DFT results

Calculations on In2TeP (Imma) (2 GPa) with PBE+D3(BJ) yield a volume of 24.6 Å³/atom.